Relaxed structures from a DFT study of As on Se's site in ZnSe (F-43m)

They can include metastable forms and reference structures, such as a clean host or a free molecule. Learned potentials proposed many of the starting structures, and made any amorphous part.

A periodic cell (AsSe127Zn128, net moment 1 μB), relaxed in HSE06:
256
Lattice="-11.4021 11.4021 11.4021 11.4021 -11.4021 11.4021 11.4021 11.4021 -11.4021" pbc="T T T"
Se 9.979 9.979 -9.98
Zn 8.554 11.404 -8.555
Se 7.131 9.969 -7.132
Zn 8.556 8.547 -5.706
Zn 5.702 11.398 -5.703
Zn 8.549 14.253 -5.7
Zn 5.697 17.102 -5.698
Se 9.979 4.273 -4.273
Se 15.688 4.277 -4.266
Se 7.131 7.12 -4.284
Se 12.829 7.129 -4.272
Se 4.275 9.976 -4.276
Se 9.977 9.971 -4.281
Se 7.123 12.825 -4.276
Se 4.271 15.678 -4.271
Zn 2.852 5.703 -2.853
Zn 5.702 8.55 -2.854
Zn 8.549 11.399 -2.853
Zn 5.702 2.851 -2.848
Zn 17.109 2.85 -2.844
Zn 8.554 5.698 -2.849
Zn 14.255 5.7 -2.848
Zn 11.401 8.549 -2.848
Zn 2.847 11.405 -2.848
Zn 5.695 14.251 -2.848
Zn 2.842 17.103 -2.843
Se 4.277 1.428 -1.425
Se 9.977 1.424 -1.424
Se 15.679 1.425 -1.422
Se 1.427 4.277 -1.428
Se 7.126 4.277 -1.424
Se 12.827 4.275 -1.424
Se 4.275 7.129 -1.427
Se 9.974 7.126 -1.424
Se 1.419 9.987 -1.42
Se 7.123 9.976 -1.427
Se 12.823 9.975 -1.425
Se 4.266 12.833 -1.42
Se 9.974 12.824 -1.428
Se 1.409 15.696 -1.409
Se 7.123 15.676 -1.425
Zn 5.707 0.006 0
Zn 11.401 -0.001 0.002
Zn 17.105 0.002 0
Zn 2.851 2.852 0
Zn 8.553 2.852 0.001
Zn 14.253 2.85 0.002
Zn 0.001 5.703 -0.002
Zn 5.699 5.703 0.001
Zn 11.4 5.698 0.001
Zn 14.245 8.545 0
Zn 2.847 8.557 -0.002
Zn 8.549 8.552 0.001
Zn -0.007 11.422 0.007
Zn 5.695 11.405 -0.002
Zn 11.399 11.401 0
Zn 2.831 14.259 0.006
Zn 8.549 14.251 -0.002
Zn -0.038 17.143 0.038
Zn 5.697 17.102 0.001
Se 4.286 -1.415 1.427
Se 9.976 -1.426 1.427
Se 1.425 1.427 1.425
Se 7.129 1.429 1.427
Se 12.829 1.423 1.427
Se 18.528 1.426 1.427
Se -1.425 4.278 1.425
Se 4.275 4.277 1.425
Se 9.977 4.275 1.427
Se 15.677 4.276 1.427
Se 1.425 7.129 1.423
Se 7.124 7.128 1.426
Se 12.823 7.122 1.427
Se -1.427 9.98 1.426
Se 4.27 9.982 1.425
Se 9.975 9.976 1.425
Se 1.408 12.844 1.444
Se 7.123 12.827 1.423
As -1.369 15.621 1.368
Se 4.272 15.678 1.426
Se 1.452 18.552 1.42
Zn 2.853 0.002 2.849
Zn -0.002 2.851 2.848
Zn 2.848 5.703 2.849
Zn -0.002 8.555 2.849
Zn 5.697 8.555 2.849
Zn 8.549 11.403 2.849
Zn 5.697 14.254 2.849
Zn 0.023 19.964 2.831
Zn 5.702 -2.85 2.851
Zn 11.401 -2.85 2.853
Zn 8.553 0.001 2.853
Zn 14.254 -0.003 2.853
Zn 11.403 2.849 2.853
Zn 5.701 2.852 2.851
Zn 17.102 2.851 2.853
Zn -2.852 5.702 2.851
Zn 8.55 5.702 2.852
Zn 14.251 5.699 2.853
Zn 11.399 8.551 2.851
Zn -2.853 11.405 2.853
Zn 2.842 11.41 2.851
Zn -0.039 14.291 2.891
Zn 2.847 17.105 2.852
Se 4.279 -4.275 4.277
Se 9.975 -4.274 4.277
Se 1.427 -1.422 4.278
Se 7.128 -1.425 4.276
Se 12.828 -1.426 4.278
Se -1.428 1.426 4.275
Se 4.275 1.426 4.276
Se 9.978 1.425 4.278
Se 15.678 1.423 4.278
Se -4.278 4.276 4.277
Se 1.42 4.278 4.272
Se 7.126 4.276 4.277
Se 12.827 4.274 4.278
Se -1.426 7.127 4.275
Se 4.275 7.126 4.273
Se 9.976 7.125 4.277
Se 15.677 7.124 4.276
Se -4.278 9.973 4.277
Se 1.427 9.974 4.277
Se 7.125 9.977 4.273
Se 12.825 9.976 4.276
Se -1.42 12.8 4.3
Se 4.278 12.825 4.277
Se -4.268 15.647 4.267
Se 1.452 15.672 4.3
Se -1.396 18.517 4.265
Zn 5.702 -5.7 5.702
Zn 11.401 -5.699 5.702
Zn 2.854 -2.852 5.7
Zn 14.255 -2.852 5.7
Zn 8.552 -2.847 5.705
Zn -0.001 0.002 5.699
Zn 5.701 -0.001 5.7
Zn 11.403 0.003 5.707
Zn 14.249 2.849 5.707
Zn 2.843 2.85 5.694
Zn 8.552 2.852 5.704
Zn -0.003 5.702 5.7
Zn 5.7 5.702 5.699
Zn 11.4 5.699 5.704
Zn -2.852 8.55 5.702
Zn 2.851 8.55 5.7
Zn 8.55 8.552 5.699
Zn -5.701 11.398 5.7
Zn 0.005 11.386 5.717
Zn 5.702 11.401 5.701
Zn -2.832 14.229 5.712
Zn 2.867 14.247 5.717
Zn -5.699 17.098 5.697
Zn 0.023 17.084 5.712
Se 9.976 -7.125 7.126
Se 7.128 -4.276 7.127
Se 12.828 -4.273 7.126
Se 4.275 -1.426 7.126
Se 9.976 -1.42 7.132
Se 1.421 1.425 7.124
Se 7.124 1.423 7.123
Se 12.821 1.431 7.136
Se -1.427 4.276 7.126
Se 4.265 4.277 7.116
Se 9.975 4.276 7.13
Se -4.277 7.124 7.126
Se 1.423 7.126 7.126
Se 7.124 7.127 7.123
Se 12.829 7.127 7.123
Se -7.127 9.977 7.126
Se -1.427 9.966 7.136
Se 4.275 9.976 7.126
Se 9.975 9.987 7.116
Se -4.279 12.824 7.13
Se 1.43 12.822 7.133
Se 7.126 12.829 7.126
Se -7.123 15.677 7.122
Zn 2.845 -0.003 8.548
Zn 5.684 2.845 8.535
Zn 2.847 5.7 8.548
Zn 5.701 8.551 8.548
Zn 11.407 8.567 8.535
Zn -8.549 11.407 8.548
Zn 8.552 11.405 8.548
Zn 11.401 -8.55 8.551
Zn 8.553 -5.699 8.553
Zn 5.701 -2.852 8.55
Zn 11.403 -2.845 8.555
Zn 8.551 0.009 8.561
Zn -0.003 2.85 8.551
Zn 11.395 2.857 8.571
Zn -2.853 5.699 8.553
Zn 8.549 5.703 8.554
Zn -0.001 8.545 8.558
Zn -5.7 8.551 8.55
Zn -2.85 11.399 8.554
Zn 2.853 11.399 8.556
Zn 0.004 14.248 8.554
Se 7.101 4.271 9.949
Se 9.982 7.15 9.95
Se 9.977 -9.976 9.976
Se 7.13 -7.125 9.981
Se 4.275 -4.276 9.978
Se 9.978 -4.273 9.977
Se 7.124 -1.428 9.975
Se 4.268 1.42 9.971
Se 9.958 1.444 9.995
Se 1.423 4.275 9.976
Se -7.124 7.127 9.974
Se -1.428 7.122 9.981
Se 4.271 7.129 9.974
Se -9.972 9.983 9.972
Se -4.276 9.976 9.978
Se 1.424 9.975 9.98
Se 7.123 9.981 9.974
Zn 8.553 -8.551 11.404
Zn 5.701 -5.7 11.404
Zn 8.552 -2.847 11.403
Zn 5.684 -0.017 11.397
Zn 2.847 2.845 11.397
Zn 8.508 2.89 11.441
Zn -0.002 5.699 11.403
Zn 5.689 5.682 11.378
Zn 2.847 8.549 11.403
Zn -8.536 8.567 11.396
Zn -2.852 8.551 11.404
Zn 8.57 8.562 11.378
Zn -11.398 11.405 11.397
Se 7.126 -4.275 12.827
Se 4.265 -1.436 12.829
Se 1.423 1.424 12.827
Se 7.101 1.398 12.822
Se -1.428 4.275 12.827
Se 4.272 4.273 12.824
Se -4.277 7.125 12.828
Se 1.423 7.126 12.829
Se 7.135 7.117 12.797
Se 4.28 9.972 12.826
Zn 5.689 2.827 14.234
Zn 2.847 5.698 14.25
Zn 5.704 8.547 14.248
Zn 5.7 -2.853 14.253
Zn 2.847 -0.003 14.252
Zn -0.002 2.852 14.25
Zn -2.852 5.702 14.253
Zn 8.485 5.763 14.316
Se -1.428 1.429 15.674
Se 4.27 1.422 15.681
Se -4.277 4.276 15.677
Se 1.423 4.277 15.677
Se 4.283 7.12 15.672
Zn 2.851 -2.851 17.102
Zn -0.001 0.006 17.097
Zn -2.852 2.852 17.102
Zn 2.847 2.851 17.101
Se 1.424 1.428 18.527

A periodic cell (AsSe127Zn128, charge -1), relaxed in HSE06:
256
Lattice="-11.4021 11.4021 11.4021 11.4021 -11.4021 11.4021 11.4021 11.4021 -11.4021" pbc="T T T"
Zn 8.554 11.39 -8.555
Se 9.966 7.137 -7.116
Se 7.123 9.978 -7.124
Se 9.976 12.824 -7.128
Zn 17.099 5.703 -5.702
Zn 8.559 8.551 -5.701
Zn 14.251 8.55 -5.702
Zn 5.702 11.401 -5.702
Zn 11.403 11.398 -5.702
Se 4.268 4.276 -4.269
Se 15.685 4.276 -4.269
Se 7.123 7.129 -4.275
Se 12.827 7.126 -4.276
Se 4.275 9.977 -4.276
Se 9.976 9.984 -4.269
Se 7.126 12.828 -4.275
Se 4.283 15.678 -4.283
Zn 8.554 5.698 -2.863
Zn 14.251 5.703 -2.855
Zn 5.702 8.55 -2.852
Zn 11.403 8.55 -2.855
Zn 2.85 17.095 -2.851
Zn 17.106 2.851 -2.848
Zn 2.847 5.7 -2.848
Zn 2.849 11.403 -2.849
Zn 8.552 11.405 -2.848
Zn 5.696 14.251 -2.85
Se 4.276 1.426 -1.425
Se 9.977 1.426 -1.428
Se 15.678 1.425 -1.424
Se 21.379 1.422 -1.424
Se 1.421 4.275 -1.422
Se 7.127 4.276 -1.428
Se 12.826 4.275 -1.428
Se 4.275 7.126 -1.424
Se 9.976 7.125 -1.428
Se 15.677 7.125 -1.425
Se 1.424 9.977 -1.425
Se 7.126 9.977 -1.424
Se 12.826 9.976 -1.425
Se 4.275 12.828 -1.425
Se 1.435 15.688 -1.436
Se 7.123 15.678 -1.424
Zn 5.703 0.003 0.001
Zn 11.4 0.001 -0.003
Zn 2.849 2.848 0.001
Zn 19.954 2.847 0.001
Zn 8.552 2.852 -0.004
Zn 14.251 2.852 -0.003
Zn -0.002 5.704 0.001
Zn 5.702 5.7 -0.003
Zn 11.4 5.7 -0.004
Zn 14.249 8.548 0.001
Zn 2.849 8.555 -0.002
Zn 8.552 8.55 -0.003
Zn 0.001 11.426 -0.002
Zn 5.696 11.403 -0.002
Zn 2.826 14.251 -0.001
Zn 8.547 14.254 0.001
Zn 5.688 17.1 0.003
Zn -0.004 22.792 0.003
Zn -0.056 17.048 0.055
Se 4.283 -1.418 1.425
Se 9.976 -1.425 1.425
Se 15.67 -1.418 1.425
Se 1.423 1.422 1.425
Se 7.129 1.428 1.426
Se 12.823 1.429 1.424
Se 18.529 1.422 1.426
Se -1.426 4.276 1.425
Se 4.275 4.276 1.425
Se 9.976 4.276 1.425
Se 15.677 4.276 1.425
Se 1.423 7.129 1.426
Se 7.129 7.123 1.424
Se 12.823 7.123 1.426
Se -1.426 9.985 1.425
Se 4.283 9.969 1.425
Se 9.976 9.977 1.425
Se 1.436 12.816 1.435
Se 7.123 12.828 1.426
As -1.426 15.678 1.425
Se 4.267 15.678 1.425
Se 1.436 18.539 1.415
Se -1.426 21.37 1.425
Zn 14.249 0.003 2.85
Zn -0.002 2.847 2.849
Zn 17.104 2.848 2.849
Zn -2.85 5.704 2.849
Zn 2.849 5.703 2.849
Zn 5.704 8.548 2.85
Zn -0.003 8.564 2.847
Zn 2.85 11.402 2.842
Zn 8.548 11.403 2.849
Zn -0.055 14.307 2.795
Zn 5.688 14.255 2.847
Zn -2.796 17.048 2.796
Zn 5.696 -2.852 2.852
Zn 2.849 -0.004 2.852
Zn 8.552 0.001 2.853
Zn 5.702 2.852 2.853
Zn 11.4 2.852 2.854
Zn 8.552 5.7 2.854
Zn 14.251 5.7 2.853
Zn 11.4 8.55 2.853
Zn -2.852 11.426 2.852
Zn 2.826 17.104 2.852
Zn 0.001 19.929 2.852
Se 4.275 -4.276 4.275
Se 15.676 -4.273 4.279
Se 1.424 -1.426 4.275
Se 7.126 -1.426 4.275
Se 12.826 -1.425 4.275
Se 4.275 1.426 4.274
Se 9.976 1.426 4.278
Se 15.677 1.426 4.275
Se -4.273 4.275 4.272
Se 1.421 4.276 4.272
Se 7.127 4.275 4.278
Se 12.826 4.276 4.278
Se -1.425 7.129 4.274
Se 4.276 7.125 4.275
Se 9.977 7.125 4.278
Se -4.276 9.977 4.275
Se 1.427 9.975 4.278
Se 7.127 9.976 4.275
Se -1.416 12.816 4.286
Se 4.277 12.824 4.278
Se -4.287 15.688 4.287
Se 1.435 15.667 4.286
Se 7.123 15.677 4.274
Zn 8.552 -2.854 5.698
Zn 14.253 -2.852 5.7
Zn 5.702 0.001 5.702
Zn 11.403 0.001 5.705
Zn -2.85 2.848 5.7
Zn 14.251 2.849 5.705
Zn 2.847 2.851 5.698
Zn 8.554 2.853 5.713
Zn -5.699 5.7 5.698
Zn -0.002 5.704 5.7
Zn 5.702 5.703 5.705
Zn 11.399 5.698 5.713
Zn -2.853 8.556 5.7
Zn 2.849 8.553 5.7
Zn 8.549 8.55 5.705
Zn 14.251 8.55 5.702
Zn -5.7 11.403 5.7
Zn -0.009 11.402 5.701
Zn 5.699 11.403 5.7
Zn -2.852 14.251 5.676
Zn 2.85 14.26 5.701
Zn -5.702 17.095 5.701
Zn 0.001 17.104 5.676
Se 9.976 -7.127 7.126
Se 7.126 -4.277 7.126
Se 12.826 -4.276 7.127
Se 4.275 -1.426 7.126
Se 9.976 -1.433 7.119
Se 1.424 1.426 7.125
Se 7.123 1.422 7.125
Se 12.827 1.425 7.126
Se -1.426 4.276 7.126
Se 4.268 4.276 7.119
Se 9.976 4.276 7.135
Se -4.275 7.126 7.125
Se 1.424 7.125 7.127
Se 7.126 7.126 7.126
Se 12.83 7.129 7.125
Se -7.127 9.977 7.126
Se -1.426 9.969 7.133
Se 4.276 9.976 7.126
Se 9.976 9.984 7.119
Se -4.276 12.827 7.126
Se 1.427 12.824 7.128
Se 7.127 12.828 7.127
Se -1.426 15.678 7.117
Zn -2.853 11.403 8.547
Zn -5.701 14.251 8.547
Zn -0.003 14.255 8.539
Zn 11.4 -8.554 8.553
Zn 8.552 -5.699 8.553
Zn 5.702 -2.849 8.553
Zn 11.403 -2.847 8.553
Zn 2.851 0.001 8.553
Zn 8.559 0 8.551
Zn 11.403 2.849 8.576
Zn 0.002 2.852 8.553
Zn 5.701 2.858 8.552
Zn -2.854 5.7 8.553
Zn 2.854 5.703 8.553
Zn 8.55 5.702 8.576
Zn -0.001 8.548 8.554
Zn -5.703 8.55 8.553
Zn 5.702 8.55 8.553
Zn 11.393 8.551 8.551
Zn -8.553 11.4 8.553
Zn 2.849 11.403 8.55
Zn 8.549 11.398 8.553
Se 7.129 -7.126 9.98
Se 9.976 -4.273 9.978
Se 7.123 -1.427 9.974
Se -1.425 1.429 9.98
Se 4.274 1.422 9.974
Se 9.966 1.414 9.966
Se 1.427 4.275 9.978
Se 7.115 4.265 9.966
Se -7.126 7.129 9.974
Se -1.426 7.123 9.98
Se 4.275 7.126 9.977
Se 9.986 7.137 9.966
Se -9.975 9.978 9.974
Se -4.275 9.977 9.977
Se 1.424 9.976 9.978
Se 7.126 9.976 9.977
Zn 5.702 -5.699 11.403
Zn 8.554 -2.838 11.405
Zn 0.002 0.001 11.403
Zn 5.701 0 11.41
Zn 2.862 2.853 11.405
Zn 0.003 5.7 11.403
Zn 5.725 5.702 11.401
Zn 8.55 8.527 11.401
Zn -8.552 8.551 11.41
Zn -2.854 8.55 11.403
Zn 2.854 8.55 11.4
Zn 5.702 11.398 11.4
Zn 8.606 2.905 11.457
Se 7.127 -4.273 12.827
Se 4.268 -1.433 12.827
Se 1.427 1.426 12.827
Se 7.115 1.414 12.817
Se -1.426 4.276 12.827
Se 4.284 4.276 12.827
Se -4.279 7.125 12.827
Se 1.427 7.125 12.828
Se 7.115 7.137 12.838
Zn 2.862 5.698 14.25
Zn 5.7 8.551 14.245
Zn 5.702 -2.847 14.254
Zn 2.854 0.001 14.254
Zn 5.725 2.849 14.254
Zn 0.003 2.852 14.251
Zn -2.855 5.7 14.251
Zn 0.002 8.55 14.251
Se 4.276 -4.276 15.677
Se 1.424 -1.425 15.677
Se -1.427 1.428 15.674
Se 4.275 1.425 15.677
Se 1.427 4.276 15.677
Se -1.425 7.123 15.674
Zn -0.001 0.003 17.1
Zn 2.854 2.849 17.102
Zn -2.854 2.852 17.102
Zn 0.002 5.7 17.102
Se 1.424 1.426 18.528

A periodic cell (AsSe127Zn128, charge +1), relaxed in DD-r2SCAN (15.6% exact exchange):
256
Lattice="-11.328 11.328 11.328 11.328 -11.328 11.328 11.328 11.328 -11.328" pbc="T T T"
Zn 8.537 11.33 -8.518
Se 12.731 9.864 -7.099
Zn 8.489 14.161 -5.669
Zn 5.661 16.991 -5.659
Zn 8.183 8.753 -5.407
Se 12.731 7.061 -4.296
Se 9.931 9.896 -4.264
Se 7.077 12.735 -4.255
Se 15.64 4.252 -4.206
Se 7.044 7.035 -4.234
Se 4.247 15.579 -4.236
Zn 14.164 5.662 -2.852
Zn 5.661 2.836 -2.832
Zn 17.032 2.823 -2.798
Zn 8.537 5.642 -2.83
Zn 11.342 8.449 -2.835
Zn 5.627 8.494 -2.804
Zn 2.831 11.344 -2.816
Zn 8.493 11.334 -2.826
Zn 5.665 14.161 -2.828
Zn 2.832 16.996 -2.809
Se 4.255 1.422 -1.416
Se 9.915 1.434 -1.433
Se 15.583 1.416 -1.41
Se 21.243 1.399 -1.398
Se 1.401 4.24 -1.395
Se 7.085 4.257 -1.43
Se 12.748 4.254 -1.43
Se 4.228 7.076 -1.402
Se 9.913 7.074 -1.416
Se 1.41 9.937 -1.396
Se 7.077 9.905 -1.425
Se 12.741 9.896 -1.436
Se 9.919 12.732 -1.428
Se 4.247 12.754 -1.406
Se 1.399 15.613 -1.364
Zn 5.704 0.034 -0.009
Zn 11.32 0.016 -0.009
Zn 16.989 0 0.004
Zn 2.834 2.825 0.006
Zn 8.508 2.847 -0.009
Zn 14.161 2.838 -0.007
Zn -0.004 5.666 0.017
Zn 5.665 5.661 0
Zn 11.339 5.658 0
Zn 2.826 8.51 0.014
Zn 8.489 8.491 0.001
Zn 14.155 8.482 -0.011
Zn 5.665 11.332 0.001
Zn 11.323 11.305 -0.011
Zn 2.834 14.175 0.015
Zn 0.013 22.639 0.004
Zn 0.02 11.34 0.059
Zn 0.063 17.103 0.09
Se 1.646 18.467 1.35
Se 4.312 -1.374 1.42
Se 9.913 -1.403 1.412
Se 15.529 -1.387 1.409
Se 1.42 1.402 1.422
Se 7.103 1.441 1.417
Se 12.729 1.437 1.407
Se 18.413 1.402 1.424
Se -1.416 4.246 1.429
Se 4.251 4.245 1.415
Se 15.579 4.247 1.413
Se 9.912 4.261 1.414
Se 1.42 7.082 1.422
Se 7.074 7.079 1.414
Se 12.748 7.074 1.415
Se -1.414 9.912 1.423
Se 4.246 9.924 1.419
Se 9.914 9.896 1.41
Se 7.102 12.73 1.408
Se 4.303 15.562 1.402
Se -1.396 21.199 1.423
Se 1.399 12.796 1.453
As -1.164 16.089 1.929
Zn 0.12 19.755 2.709
Zn 5.703 -2.817 2.832
Zn 11.315 -2.819 2.835
Zn 16.885 -2.816 2.834
Zn 2.836 -0.02 2.83
Zn 8.508 0.015 2.832
Zn 14.123 0.025 2.834
Zn 0.011 2.832 2.826
Zn 5.662 2.829 2.832
Zn 11.324 2.849 2.833
Zn 16.993 2.832 2.829
Zn 2.84 5.664 2.831
Zn 8.489 5.664 2.832
Zn 14.168 5.663 2.832
Zn 0.012 8.497 2.839
Zn 5.661 8.501 2.831
Zn 11.322 8.479 2.831
Zn 8.506 11.315 2.832
Zn 2.832 11.351 2.836
Zn 5.7 14.148 2.833
Zn 2.933 16.993 2.833
Zn -2.79 11.32 2.861
Zn 0.063 14.25 2.943
Se -1.169 17.872 3.712
Se 18.372 -1.402 4.203
Se -1.415 1.416 4.243
Se 4.248 1.405 4.247
Se 15.556 1.43 4.244
Se 1.42 4.247 4.242
Se 18.402 4.246 4.247
Se -1.417 7.083 4.236
Se 4.251 7.082 4.248
Se 1.424 9.921 4.245
Se 7.102 9.89 4.246
Se 4.311 12.705 4.246
Se 4.306 -4.233 4.263
Se 9.913 -4.241 4.255
Se 15.517 -4.239 4.257
Se 7.104 -1.399 4.258
Se 12.724 -1.396 4.257
Se 9.915 1.433 4.255
Se 7.074 4.249 4.25
Se 12.748 4.254 4.25
Se 9.911 7.068 4.251
Se 12.727 9.891 4.256
Se 9.912 12.735 4.25
Se -1.39 12.756 4.258
Se 1.646 15.509 4.307
Zn 0.014 -0.003 5.617
Zn -0.006 5.663 5.647
Zn 0.12 16.869 5.595
Zn 5.703 -5.663 5.679
Zn 11.315 -5.661 5.677
Zn 16.885 -5.662 5.68
Zn 2.853 -2.842 5.654
Zn 8.507 -2.821 5.675
Zn 14.117 -2.811 5.685
Zn 5.671 0.001 5.666
Zn 11.323 0.027 5.679
Zn 16.955 0.028 5.662
Zn 2.827 2.821 5.65
Zn 8.492 2.84 5.664
Zn 14.154 2.846 5.678
Zn 5.665 5.669 5.663
Zn 11.34 5.671 5.665
Zn -2.821 8.503 5.652
Zn 2.836 8.501 5.66
Zn 8.507 8.484 5.671
Zn -5.667 11.327 5.665
Zn 0.018 11.329 5.673
Zn 5.703 11.298 5.673
Zn 11.321 11.319 5.668
Zn -2.821 14.14 5.665
Zn 2.973 14.087 5.74
Se -1.396 15.583 7.039
Se 9.913 -7.084 7.093
Se 15.529 -7.087 7.109
Se 7.104 -4.238 7.097
Se 12.724 -4.239 7.099
Se 4.254 -1.419 7.077
Se 9.919 -1.4 7.096
Se 15.567 -1.412 7.084
Se 1.413 1.396 7.064
Se 7.081 1.427 7.093
Se 12.738 1.436 7.105
Se -1.414 4.242 7.064
Se 4.229 4.254 7.066
Se 9.914 4.255 7.08
Se -4.226 7.078 7.058
Se 1.399 7.088 7.059
Se 7.081 7.076 7.091
Se 12.752 7.077 7.089
Se -7.074 9.912 7.077
Se -1.414 9.92 7.073
Se 4.253 9.909 7.08
Se 9.914 9.905 7.088
Se -4.255 12.749 7.077
Se 1.442 12.736 7.089
Se 7.095 12.735 7.091
Zn 11.32 -8.504 8.512
Zn 8.508 -5.664 8.511
Zn 14.123 -5.662 8.521
Zn 5.671 -2.83 8.497
Zn 11.323 -2.817 8.523
Zn 2.833 -0.011 8.485
Zn 8.499 0.001 8.497
Zn -0.005 2.821 8.473
Zn 5.628 2.839 8.469
Zn 11.348 2.891 8.508
Zn -2.822 5.664 8.483
Zn 2.792 5.662 8.469
Zn 8.538 5.693 8.488
Zn -5.625 8.505 8.466
Zn -0.007 8.5 8.487
Zn 5.661 8.497 8.495
Zn 11.346 8.505 8.497
Zn -8.486 11.34 8.487
Zn -2.826 11.337 8.488
Zn 2.842 11.319 8.508
Zn 8.502 11.32 8.505
Zn 0.013 14.164 8.479
Se 7.103 -7.079 9.937
Se 4.248 -4.249 9.901
Se 9.915 -4.241 9.929
Se 7.081 -1.403 9.923
Se 4.243 1.415 9.911
Se 9.931 1.442 9.938
Se -4.226 4.24 9.898
Se 1.398 4.241 9.897
Se 7.041 4.303 9.898
Se -7.017 7.078 9.873
Se -1.416 7.082 9.903
Se 4.192 7.096 9.876
Se 9.938 7.09 9.924
Se -9.886 9.921 9.904
Se -4.233 9.923 9.903
Se 1.4 9.92 9.907
Se 7.073 9.909 9.917
Zn 8.168 2.576 11.072
Zn 8.508 -8.505 11.343
Zn 5.662 -5.664 11.325
Zn 8.492 -2.832 11.336
Zn 5.628 -0.027 11.335
Zn -2.823 2.826 11.322
Zn 2.795 2.816 11.312
Zn -5.628 5.665 11.316
Zn -0.013 5.662 11.319
Zn 5.548 5.683 11.303
Zn -2.823 8.504 11.321
Zn 2.799 8.506 11.324
Zn 8.507 8.497 11.308
Zn -8.355 8.572 11.255
Se 7.074 -4.245 12.745
Se 4.229 -1.43 12.749
Se 1.398 1.401 12.737
Se -1.416 4.244 12.74
Se 4.198 4.242 12.738
Se -4.228 7.085 12.741
Se 1.394 7.086 12.74
Se 6.939 7.15 12.678
Se 7.041 1.402 12.798
Zn 8.01 5.474 13.97
Zn 8.489 -5.664 14.16
Zn 5.665 -2.833 14.165
Zn 2.792 -0.027 14.158
Zn -0.013 2.823 14.158
Zn 5.548 2.807 14.179
Zn -2.823 5.666 14.162
Zn 2.782 5.663 14.159
Se 4.251 -4.248 15.578
Se 7.081 -1.405 15.571
Se 4.192 1.38 15.591
Se -4.228 4.245 15.581
Se 1.394 4.244 15.582
Se 6.939 4.182 15.646
Zn 2.836 -2.836 16.997
Zn -2.823 2.825 17
Zn 2.799 2.828 17.002
Se 1.4 1.411 18.416
